Calculations on the WSe2 monolayer–a-Ta0.7Mg0.3O2.05 interface with dielectric-dependent PBE0 (remark: a learned potential made the glass; this method failed its lab check) yield a theoretical E_g,ins of 5.966 eV. With r2SCAN meta-GGA, we obtain for the Pt3Ta/a-HfO2 interface (remark: a learned potential made the glass) a separated-electrode WF of 4.734 eV and a W_sep (unrelaxed) of 2.141 J/m2.